DFT results

Q: What does LAK on r2SCAN geometries give for an O atom (bonded to 2 In and 2 Zn; 3.30 Å from the defect) at interstitial H (charge +1; as a hydroxyl; nearest metals Zn at 2.3 Å, Zn at 2.4 Å, In at 2.6 Å, In at 2.8 Å and In at 2.9 Å) in non-crystalline In-Zn oxide of metal composition In:Zn = 1:3 (remark: such values missed their lab check; a learned potential made the glass)?
A: The quadrupole coupling C_Q of ¹⁷O is -2.61 MHz.

Task: estimate the rev-vdW-DF2 result for an ordered monolayer of the carboxylic acid C13H23F3O2 (R-COOH → RCOO* + H*, R = 12,12,12-trifluorododecyl, H* on a surface anion) on clean anatase TiO2(101) surface (3.45 molecules per nm², 2 per cell) (remark: this kind of calculation missed its lab check; such tilts were far too large).
Answer: mean tilt of the tails from the surface normal 49 degrees

Q: What does LAK on r2SCAN geometries give for a Zn atom (bonded to 4 O; 3.45 Å from the defect) at an O vacancy with one H 2.6 Å away (charge -1; as H on metal; the missing O was bonded to 3 Ga; the metals nearest to the vacant site are Ga at 1.4 Å, Ga at 1.6 Å, Ga at 2.2 Å, Ga at 3.4 Å and Zn at 3.4 Å) in amorphous Ga-Zn oxide (Ga:Zn = 2:1) (remark: such values missed their lab check; a learned potential made the glass; metals trap two of the electrons)?
A: The quadrupole coupling C_Q of ⁶⁷Zn is -19.2 MHz.

Task: estimate the HSE06 result for substitutional lead on the cadmium site (PbCd) in zinc-blende cadmium sulfide.
Answer: emission width at 300 K (electron capture at charge +1) 0.41 eV